rev-vdW-DF2 run on β-Si3N4(0001) (6.0 OH/nm², 6.0 NH/nm²), ordered monolayer of the silanetriol C12H25F3O3Si (O-H* + R-Si(OH)3 → O-Si(OH)2R* + H2O, R = 12,12,12-trifluorododecyl), Γ = 2 molecules nm⁻², 1/cell (remark: this kind of calculation missed its lab check; such tilts were far too large; the silanes aren't cross-linked) finished: cant angle of the chains from the surface normal = 68 degrees
r2SCAN+rVV10//rev-vdW-DF2 run on step CHCHCCHCCHCH* → CHCHCCHC* + C2H2* on the (001) surface of η2-CuAl (b < c < a) with Al/Cu termination (remark: the same calculation in rev-vdW-DF2 missed its lab check) finished: energy barrier for the surface reaction from the adsorbed initial state = 2.05 eV
transition-state theory on HSE06-D3(BJ)//r2SCAN+rVV10 run on amorphous SiO2 with a surface OH density of 4.1 nm⁻², reaction O-H* + O-Pd(acac)* → (O)2Pd* + Hacac (later ligand exchange; following O-H* + Pd(acac)2 → O-Pd(acac)* + Hacac; the grafted Pd is bonded to one O and one OH of the surface), in-plane supercell area of 1.45 nm² (remark: r2SCAN+rVV10 missed its lab check on barriers; may be largely strain; one patch of a glass that a learned potential made; the products lie above the transition state) finished: log₁₀ k from the initial state at 100 °C, with k in s⁻¹ = -0.4, log₁₀ k from the initial state at 200 °C, with k in s⁻¹ = 2.4, log₁₀ k from the initial state at 300 °C, with k in s⁻¹ = 4.2, log₁₀ k from the initial state at 400 °C, with k in s⁻¹ = 5.5
HSE06 on r2SCAN geometries run on amorphous gallium-zinc oxide (1:1 Ga:Zn), O atom (neighbours Ga at 1.84 Å (which has 3 O), Ga at 1.84 Å (4 O), Zn at 2.03 Å (4 O); 3.35 Å from the defect) at an O vacancy holding one H (charge 0; as H on metal; the missing O was bonded to 3 Ga; nearest metals Ga at 1.6 Å, Ga at 2.0 Å, Ga at 2.1 Å, Zn at 3.2 Å and Zn at 3.3 Å) (remark: a learned potential made the glass; it may ionize in a larger cell; this form is never the stable one in HSE06) finished: s-orbital spin population in the atom's PAW sphere = 0.008 electrons, α minus β p-electron population in the atom's PAW sphere = 0.055 electrons